First-principles data

compound & symmetry & case & theory & result \\
\hline
ZnSiO3 & C2/m & (001) surface, 11.0 Å film & PBE & electron affinity 4.6 eV \\
cubic zirconium trialuminide & - & - & PET-MAD-S 1.6 (machine-learned potential) & ΔH$_{mix}$ from the Fm$\bar{3}$m end members Zr and Al -520.9 meV atom⁻¹ \\